Simulation summary

With HSE06 on r2SCAN geometries, we obtain for an H atom (neighbours Ga at 1.60 Å (which has 3 O), Zn at 1.82 Å (3 O); nearest O at 2.54 and 2.64 Å) at an O vacancy with one H 2.2 Å away (charge -1; as H on metal; the missing O was bonded to 3 Ga; the metals nearest to the vacant site are Ga at 1.6 Å, Ga at 1.6 Å, Ga at 2.5 Å, Ga at 3.2 Å and Ga at 3.3 Å) in amorphous 1:3:2 indium-gallium-zinc oxide (remark: such values missed their lab check, which had only other elements; a learned potential made the glass; metals trap two of the electrons, and in HSE06 such forms are almost never as stable as charge +1) a NQCC C_Q for ²H of 0.073 MHz and an EFG asymmetry parameter η of 0.33.
Calculations on a nearest-neighbor C$_{O}$–Sr$_{Hf}$ pair in HZO (space group Pc) (polar orthorhombic phase, Hf and Zr in alternate (001) planes, charge 0, at a 3-fold site of O, C1 symmetry) with PBEsol at r2SCAN's lattice (remark: the structure may be metastable in r2SCAN) yield a mean C–O distance (defect C to 2 O neighbours) of 1.488 Å.
Calculations on aqueous-phase HCl attack cleaving the Ti–N linkage of the TiF$_{3}$-NHTi(OH)$_{3}$ cluster representing an oxidized titanium nitride surface (3 further explicit waters, etchant at 1 mol/L, its parts already together, a path on which the metal first binds the new group) with PBE0-D3(BJ)/SMD//B3LYP-D4 (remark: this method missed its lab check; includes the metal's uptake of water; the metal may hold too few waters; forms with a further bridge, which can be much lower, were left out) yield a ΔG$_{RC}$ relative to isolated reactants (T = 25 °C) of -73.4 kJ mol⁻¹, a free energy of the Ti–Cl bond-forming transition state TS1 relative to the isolated reactants at 25 °C of -41.9 kJ mol⁻¹, a Gibbs free energy change from the separated reactants to the bond-intact intermediate bearing a new non-water ligand on the metal center at 25 °C of -76.5 kJ mol⁻¹, a Gibbs energy of the Ti–N cleavage transition state (TS2) at 25 °C measured from the reactants at infinite separation of -34.9 kJ mol⁻¹ and a free energy of the product complex with respect to the isolated reactants at 25 °C of -132.6 kJ mol⁻¹.
Calculations on a nearest-neighbor Ga$_{Si}$–Ga$_{Si}$ pair in α-quartz silica (space group P3$_{2}$21) (charge -1, spin 1/2, about C1 symmetry, nucleus: Ga with 4 O at 1.77 to 1.92 Å, part of the defect, 1.92 Å from the atom with the most spin) with DD-PBE0 on HSE06 geometries yield a nuclear quadrupole coupling constant (NQCC) of gallium-69 of 42.3 MHz and a spin density integrated over the atom's Voronoi cell of -0.005 electrons.
Calculations on the band of the Si-Cl stretch of Cl bonded to Ir and Si (mixed with the symmetric Ir-Si stretch of SiH bonded to Cl and two Ir; the higher in wavenumber of 2 such; one mode per cell) at the reacting site before the step SiH2Cl* → SiH2* + Cl* (earlier: SiH2Cl2 dissociates at its bond to Cl) on clean Ir(111) (1.0 nm² cell) with rev-vdW-DF2 (remark: such values missed their lab check in r2SCAN+rVV10; one H had left the Si atom beforehand, which the equation doesn't show) yield a ν̃_harm of 451 cm⁻¹.
Calculations on the band of the N-C stretch of CH2 bonded to C and N (mixed with the N-C stretch of CH3 bonded to N; the higher in wavenumber of 2 such; one mode per cell) at the reacting site after the step Ge-H* + Hf(NEtMe)4 → Ge-NEtMe* + HfH(NEtMe)3 on (2×1)-reconstructed Ge(100) surface with each dimer atom capped by a single H (1.3 nm² cell) with rev-vdW-DF2 (remark: the product may have lower forms) yield a ν̃_harm of 1152 cm⁻¹.
Calculations on the aqueous cleavage of the Ga-O bond of Ga(OH)2(H2O)-OSn(OH)3 (a cluster model of an oxide of In, Ga, Zn or Sn, such as IGZO or ITO) by oxalic acid (3 further explicit waters, etchant at 1 mol/L, a path on which the metal first binds the new group) with PBE0-D3(BJ)/SMD//B3LYP-D4 (remark: this method missed its lab check; includes the metal's uptake of water; the metal may hold too few waters; forms with a further bridge, which can be much lower, were left out) yield a ΔG(separated reactants → Ga-O cleavage TS3) at 25 °C of -67.6 kJ mol⁻¹.
With PBEsol, we obtain for Y diffusion along the Σ5 (210)[001] symmetric tilt grain boundary in fcc Rh (remark: the same calculation in r2SCAN missed its lab check) a migration energy of the Y–vacancy pair on Rh sites along [001] of 2.91 eV and an E$_{m}$(Y_i) along [1$\bar{2}$0], interstitial or interstitialcy of 2.85 eV.
Calculations on the band of the symmetric Mo-Si stretch of SiH bonded to three Mo (2 modes per cell) at the reacting site after the step Si2H6 → SiH3* + SiH3* on clean Mo(110) (1.1 nm² cell) with rev-vdW-DF2 (remark: such values missed their lab check in r2SCAN+rVV10; the product may have lower forms) yield an intensity-weighted band centre (harmonic) of 368 cm⁻¹.
With HISS, we obtain for interstitial Cl in amorphous In-Ga-Zn oxide (In:Ga:Zn = 2:2:1) (remark: a learned potential made the glass; not checked against measurements; a lower hop is often missed; one hop doesn't show how mobile it is) a σ$_{site}$ of the lowest single-jump barrier for Cl migration, charge -1 of 0.52 eV.
Calculations on a Hf atom (bonded to 10 C and 2 Cl, and to O of the surface) of intact adsorbed HfCp2Cl2 on surface-hydroxylated m-HfO$_{2}$($\bar{1}$11) (2.3 OH_t and 2.3 OH_br per nm²) (coverage 0.76 per nm²) with r2SCAN ΔSCF on r2SCAN+rVV10 geometries (remark: its lab check passed, but had no case like this; less sure for a transition metal in a compound) yield a ΔBE(Hf 4f7/2) vs. the substrate peak of 0.32 eV, an initial-state part of BE(Hf 4f7/2) − BE(substrate Hf 4f7/2) of 0.56 eV and a screening component of the substrate-referenced hafnium 4f7/2 binding-energy shift of -0.24 eV.
Calculations on a nearest-neighbor Ge$_{Al}$–N$_{i}$ pair in w-aluminum nitride (charge +1, spin 1/2, about Cs symmetry, nucleus: Al with 5 N at 1.91 to 2.22 Å, 3.22 Å from the atom with the most spin) with HSE06 (remark: the isotropic part lacks core polarization) yield a smallest-magnitude principal value of the ²⁷Al hyperfine tensor of -5.02 MHz, an aluminum-27 A-tensor principal value ranked second by magnitude of -5.74 MHz and a principal ²⁷Al hyperfine coupling of largest magnitude of -6.32 MHz.
With r²SCAN, we obtain for a Zn atom (bonded to 5 O; to 6 O without the defect; 3.60 Å from the defect) at an O vacancy holding one H (charge +1; as H on metal; the missing O was bonded to 3 Ga; nearest metals Ga at 1.7 Å, Ga at 2.1 Å, Ga at 3.0 Å, Ga at 3.0 Å and Zn at 3.1 Å) in amorphous Ga-Zn oxide (Ga:Zn = 2:1) (remark: not checked against measurements; a learned potential made the glass; without the cell's charged background, about 0.2 eV higher per unit of positive charge; with the core hole its sign may differ) an initial-state contribution to the Zn 1s binding energy shift from the average over Zn atoms in the defect-free film of 0.01 eV and a Zn 1s binding energy shift in the initial-state approximation, relative to the same atom without the defect of -0.02 eV.
Calculations on the Cr$_{Zr}$ defect in monoclinic zirconia (space group P2$_{1}$/c) (charge -2, spin 2, about C1 symmetry) with r2SCAN on HSE06 geometries yield a combined contribution of all chromium atoms to the net spin magnetisation of 3.66 electrons, a combined contribution of all oxygen atoms to the net spin magnetisation of 0.25 electrons and a combined contribution of all zirconium atoms to the net spin magnetisation of 0.09 electrons.
Calculations on the reaction Si-H + HBr → Si-Br + H2 of one molecule with one Si-H bond in silicon (amorphous, hydrogenated, 10 at.% H, cell formula H$_{12}$Si$_{108}$) (at one 1.5 Å bond picked for a low product, with the attacked Si bonded to 1 H and 3 Si, and the leaving H to 1 Si) with PBE0-D3(BJ) on r2SCAN+rVV10 geometries (remark: a learned potential made the glass) yield a calculated E$_{g}$(Γ) before the molecule arrives of 2.23 eV, a calculated Γ–Γ gap of the periodic cell at the reactant-complex geometry of 2.23 eV, a calculated electronic gap of the cell at k = 0 in the transition state (TS) of 2.13 eV and a calculated Γ–Γ gap of the periodic cell in the product configuration of 2.21 eV.
Calculations on the Mo-decorated Σ9 (114)[1$\bar{1}$0] symmetric tilt grain boundary in bcc W (substituting for W, 1.17 solute atoms per nm²) with LAK + Landauer transport (remark: the same calculation in r2SCAN missed its lab check on pure metals' clean boundaries; may not be converged) yield a change in specific resistance relative to the clean grain boundary of 0 fΩ m², a specific resistance of 1.55 fΩ m², a R̄ of 54.2 % and a G/A (Landauer) of 0.3505 ×10¹⁵ S/m².
Calculations on V_N near the Al$_{2}$SiO$_{5}$/GaN(0001) interface (6.1 Å into the GaN from interface 2, the N face, (000-1), of GaN against Al2SiO5, at a site bonded to 4 Ga) with HSE06 (remark: one site in one model; one charge is only metastable; this method missed its lab check) yield a defect transition level (+1/0) above E$_{V}$ of GaN of 3.39 eV, an E$_{C}$ − E$_{t}$ (+1/0, GaN) of -0.18 eV, an E(+1/0) − E$_{V}$, with E$_{V}$ of amorphous Al$_{2}$SiO$_{5}$ of 4.34 eV, an E$_{C}$ − E$_{t}$ (+1/0, a-Al$_{2}$SiO$_{5}$) of 1.38 eV, a defect transition level (+1/-1) above E$_{V}$ of GaN of 3.30 eV and an E$_{C}$ − E$_{t}$ (+1/-1, GaN) of -0.09 eV.
Calculations on the removal of one surface atom as TaCl3(g) on clean Ta(110) surface after uptake of 13.0 Cl atoms/nm² (0.92 nm² cell) with RPBE//r2SCAN+rVV10 (remark: not checked against measurements; an upper bound) yield a removal energy of the most easily removed site found, with surface species providing any ligands of -0.89 eV.
Calculations on an In atom (neighbours O at 2.18, 2.21, 2.23, 2.29 and 2.43 Å; H at 1.72 Å; nearest metal Ga at 3.04 Å; 1.72 Å from the defect) at interstitial H (charge -1; as H on metal; nearest metals In at 1.7 Å, In at 3.0 Å, Ga at 3.1 Å, Ga at 3.3 Å and Ga at 3.6 Å) in amorphous 2:3:1 indium-gallium-zinc oxide with r2SCAN ΔSCF (remark: not checked against measurements; a learned potential made the glass; usually not the lowest form at this charge; without the cell's charged background, about 0.2 eV higher per unit of positive charge) yield an In 3d XPS binding energy shift vs. the mean over In atoms in the defect-free film of -0.21 eV.
Calculations on a Zn atom (bonded to 3 O at 1.89 to 1.96 Å; 2.5 Å from the defect's centre; 3.1 Å into the amorphous InGaZn4O7 from the interface) at an O vacancy (charge +2; 2.2 Å into the amorphous InGaZn4O7 from the interface) in a stack of amorphous Al2O3 on amorphous InGaZn4O7 with HSE06 (remark: one small model of the interface) yield a Zn IAO charge (ground state) of 1.49 e.
With PBEsol on rescaled r2SCAN geometries, we obtain for interstitial C paired with Mg substituting for Ru in ruthenium (space group P6$_{3}$/mmc) (96-site supercell, 3.29 Å apart, sharing 3 host neighbours, C beside 6 Ru) (remark: not checked against measurements; the interaction reaches far, so further shells and periodic images may matter) a pair binding energy (positive when binding is favorable) of 0.242 eV.
Calculations on an interstitial Ag atom in organosilicate glass (SiCOH) with a single methyl group per Si (charge +1, mean over cells' lowest sites) with r²SCAN (remark: this method missed its lab check; the glass is a bond-switching model) yield a first-neighbour distance of the Ag atom of 2.26 Å.
With G0W0@ωB97X-D3(BJ)//ωB97X-D3(BJ), we obtain for gaseous GeClBr3 (name: tribromochlorogermane) (remark: not checked against measurements) a binding energy of occupied level 7, counted from the highest, with levels of like energy grouped of 24.8 eV and a binding energy of occupied level 8, counted from the highest, with levels of like energy grouped of 26.2 eV.
With r²SCAN, we obtain for scandium nitride (space group Fm$\bar{3}$m) (in tension along [110], other stresses relaxed) (remark: this method missed its lab check; in r2SCAN an instability sets in before the peak) a theoretical tensile strength, taken at the first true-stress peak of 47.5 GPa and a normalised ideal strength σ$_{id}$/E of 0.117.
With HSE06 on r2SCAN+rVV10 geometries, we obtain for gallium-doped Hf$_{0.5}$Zr$_{0.5}$O$_{2}$ in the polar Pca2_1 phase, Ga on 12.5% of cation sites with compensating V_O on 3.12% of O sites ((001) film at -2% biaxial strain, one quasi-random Hf14Zr14Ga4O62 cell, uniform polarization reversal through the tetragonal structure) (remark: the tetragonal structure is distorted) a calculated band-gap energy (at the transition state) of 4.46 eV.
With B3LYP-D4/C-PCM with 12 explicit outer waters, we obtain for aqueous-phase [Co(C$_{7}$H$_{5}$O$_{2}$)(H$_{2}$O)$_{5}$]+ (octahedral, quartet, ligand bound by 1 carboxyl O; ligand, in any protonation state: benzoate) an avg. d(Co–O_carboxyl) of 2.113 Å, a mean bond length ⟨Co–O$_{w}$⟩ of 2.142 Å, a number of H-bonds donated to outer-shell waters of 9 and a H-bond count with outer waters (solute as acceptor) of 6.
Calculations on a nearest-neighbor C$_{N}$–H$_{i}$ pair in β-silicon nitride (on the N site with 3 Si neighbours at a mean 1.73 Å, net spin 0 μB at charge +2 and 1 μB at charge +1, in a metastable form at charge +1) with HSE06 + one-dimensional multiphonon theory (remark: a lower electronic state was found; one charge is never the lowest (negative U); the pair isn't bound at some charges; one vibration describes it poorly; such values missed their lab check badly, and real capture can be far faster) yield a σ$_{p}$(T = 300 K) for direct multiphonon capture of a hole at a defect of charge +1 of 2.3e-24 cm², a σ$_{p}$(T = 450 K) for direct multiphonon capture of a hole at a defect of charge +1 of 4.4e-22 cm² and a nonradiative hole capture coefficient at room temperature, direct multiphonon emission, for a centre initially in charge state +1 of 2.7e-17 cm³/s.
With ωB97M-V/C-PCM//B3LYP-D4, we obtain for the reaction in which H$_{2}$SO$_{5}$ in water oxidizes the germanium–silicon bond of the SiGe model cluster GeH$_{3}$-SiH$_{3}$ (3 further explicit waters, etchant at 1 mol/L, its parts already together, one-step oxidation) (remark: this method missed its lab check) a ΔG$_{RC}$ relative to isolated reactants (T = 25 °C) of 34.4 kJ mol⁻¹, a Gibbs energy of the transition state relative to the separated reactants (Ge-O forms, Si-O forms, Ge-Si breaks, O-O breaks and 2 H transfers, 25 °C) of 151.4 kJ mol⁻¹ and a free energy of the product complex with respect to the isolated reactants at 25 °C of -427.0 kJ mol⁻¹.
Calculations on the Ru$_{i}$ defect in Ge$_{4}$Se$_{3}$S (space group P$\bar{1}$) (an ordered alloy, with the pure elements as reservoirs) with r2SCAN+rVV10 with HSE06 band edges (remark: a lower state may be missing; not checked against measurements) yield a defect formation energy E^f for a mid-gap Fermi level of 1.13 eV and a favoured charge state with the Fermi energy at the middle of the band gap of 0.00 e.
Calculations on a nearest-neighbor C$_{O}$–V$_{O}$ pair in beta-gallium oxide (space group C2/m) (on the O site with 3 Ga neighbours at a mean 1.91 Å and the O site with 4 Ga neighbours at a mean 2.01 Å, net spin 0 μB at charge 0 and 1 μB at charge -1) with r²SCAN (remark: one charge is never the lowest (negative U); one vibration describes it poorly; from an extrapolated curve; such values missed their lab check) yield a dimensionless Huang–Rhys coupling constant S for the defect relaxing in charge state -1 from its charge 0 geometry of 120.
With LAK with a full core hole on r2SCAN geometries, we obtain for the O atom (of those within 4 Å) whose 1s level changes most at an O vacancy (charge 0) in a-In-Zn-O (cation ratio In:Zn = 5:1) (remark: such values missed their lab check; a learned potential made the glass; most sites may ionize in a larger cell; some sites aren't minima in HSE06; some sites include a lasting rearrangement of the glass) a mean O K-edge XAS centroid shift over 21 sites, relative to the same atom in the defect-free structure of -0.02 eV, an O K-edge XANES centroid shift vs. the same atom without the defect (min of 21 sites) of -0.50 eV, an O K-edge XAS center-of-mass shift relative to the same atom with no defect (top of the range over 21 sites) of 0.42 eV, a variability (1 SD) of the shift in the intensity-weighted mean energy of the O K-edge absorption across 21 sites of 0.26 eV, a defect-induced shift of the O K-edge XANES centroid for the same atom (mean of the 3 sites with 2 In + 2 Zn coordination) of 0.02 eV and a site-matched ΔE$_{c}$ of the O K edge relative to the pristine host, averaged over 4 sites bonded to 3 In of 0.14 eV.
Calculations on Ce-doped polar orthorhombic ZrO$_{2}$ (Pca2₁) with Ce on 12.5% of cation sites ((111) film at -2% biaxial strain, one quasi-random Zr28Ce4O64 cell, uniform polarization reversal with oxygen crossing the cation planes, through Pbcm) with r2SCAN+rVV10 (remark: not checked against measurements) yield a ΔE$_{sw}$ (switching barrier) of 118.2 meV per formula unit, an energy difference between the reversed and initial states at fixed dopant positions of 6.5 meV per formula unit, a spontaneous polarization P$_{s}$ (half the switched charge along c) of 69.2 μC cm⁻² and a spontaneous polarization along the film normal of 41.2 μC cm⁻².